Simulation summary

Compound, Symmetry, System, Functional, Result, experimental value
In2Te3, P2_1, -, HSE06, calculated energy band gap 1.74 eV, "In2Te3 (α, F-43m): band gap = 1.2 eV (0 K)"
Ti2Fe3P, P6_3/mmc, -, r2SCAN, mass per unit volume 6.43 g/cm3; energy above the lowest-energy combination of other phases 55 meV/atom; cohesive energy per atom 5.01 eV/atom; D(E_F) 0.48 per eV per atom, -
VFeB3, Cmcm, -, PBE, volume 7.9 A^3/atom, -
Li2MgSiO4, P2/c, -, HSE06, calculated energy band gap 7.89 eV, -
MgS2O7, Cm, -, HSE06, volume 16.6 A^3/atom, -
Sr24P13N35, Cm, -, HSE06, mass per unit volume 4.72 g/cm3; energy above the lowest-energy combination of other phases 31 meV/atom, -
C15 GdFe2, -, "double counting: fixed, kelvin: 600", PBEsol+DMFT at 600 K with a fixed double counting, magnetic-ion PDOS normalized to the total DOS at the poorer DMFT gap edge (0 when the gap is absent or determined by a wide band) 0.0 %, -
LiMn3O4, P-4m2, -, r2SCAN, site magnetic moment (max.) 3.88 Bohr magnetons; magnetic polarization J 0.00 T; absolute value of the spin polarization at E_F 0.0 %; energy by which FM order is favored over the best competing order -76 meV per magnetic atom, -
Ti2CF2, P-3m1, -, r2SCAN+rVV10, G-modulus 54 GPa; Young's modulus (Y) 135 GPa, -
C5H10PN, Cm, -, r2SCAN+D4, mass per unit volume 1.12 g/cm3; energy above the lowest-energy combination of other phases 164 meV/atom, -
YBiO2I2, P4mm, -, HSE06, calculated E_g^dir 3.11 eV, -
ThMn2Zn2, I4/mmm, -, r2SCAN, site magnetic moment (max.) 3.92 Bohr magnetons; magnetic polarization J 0.00 T; absolute value of the spin polarization at E_F 0.0 %; energy by which FM order is favored over the best competing order -108 meV per magnetic atom, -
perovskite CaCrO3, -, -, r2SCAN+U, energy by which FM order is favored over the best competing order -12.8 meV per magnetic atom, -
T2-MgAl2C2, -, -, AFQMC on cohesion (with the RPA's size correction), AFQMC cohesive energy 4.96 eV/atom; ratio of the correlation contribution to the total cohesive energy 34 %, -
Cu3MnFeS4, I-42m, -, r2SCAN, total magnetic moment per atom 0.47 μB per atom, -
UNbO4(OH)2, Pc, -, HSE06, calculated energy band gap 3.50 eV, -
Cs2Cr2OF5, Fmm2, -, r2SCAN+U, total magnetic moment per atom 0.00 μB per atom, -
CoVO(PO4), C2/c, -, r2SCAN+rVV10, site magnetic moment (max.) 2.55 Bohr magnetons; magnetic polarization J 0.13 T; energy by which FM order is favored over the best competing order -28 meV per magnetic atom, -
TiMnSi, Pnma, -, r2SCAN, site magnetic moment (max.) 2.90 Bohr magnetons; magnetic polarization J 0.00 T; absolute value of the spin polarization at E_F 0.0 %; energy by which FM order is favored over the best competing order -81 meV per magnetic atom, -
ScThS3, Cmcm, -, r2SCAN+rVV10, formation energy from the elements -2.27 eV/atom, -
TiC, P6_3/mmc, spin-paired calculation, r2SCAN, mass per unit volume 4.81 g/cm3; cohesive energy per atom 6.98 eV/atom; D(E_F) 0.21 per eV per atom, "TiC (face-centred cubic, Fm-3m): density = 4.93 g/cm³ (298 K); TiC (rock salt, Fm-3m): cohesive energy = 7.3 eV per atom"
Cs2MgH4, I4/mmm, -, r2SCAN+rVV10, formation energy from the elements -0.36 eV/atom, -
WNiIr2, P4/mmm, -, r2SCAN, volume 13.7 A^3/atom, -
Ra2TiMoO6, I4/mmm, -, r2SCAN+U, G-modulus 96 GPa; Young's modulus (Y) 241 GPa, -
Zr2Co3Sb2, P-4m2, -, r2SCAN, formation energy from the elements -0.45 eV/atom, -
Cs2ZrF6, Fm-3m, -, r2SCAN0, formation energy from the elements -3.74 eV/atom, -
monoclinic NiP2, -, -, r2SCAN, G-modulus 76 GPa; Young's modulus (Y) 188 GPa, -
rhombohedral Bi2Te3, R-3m, -, r2SCAN+D4, mass per unit volume 7.45 g/cm3; energy above the lowest-energy combination of other phases -60 meV/atom, density = 7.8587 g/cm³
Pa2Mo2O11, Cmm2, -, r2SCAN, volume 23.2 A^3/atom, -
K2CuPdCl6, Pc, -, r2SCAN+rVV10, site magnetic moment (max.) 0.58 Bohr magnetons; magnetic polarization J 0.00 T; energy by which FM order is favored over the best competing order -1.3 meV per magnetic atom, -
Cs2NiO2, I4/mmm, -, r2SCAN+rVV10, calculated energy band gap 2.15 eV, -
CdSbO2Cl, Pbcm, -, r2SCAN, calculated energy band gap 2.30 eV, -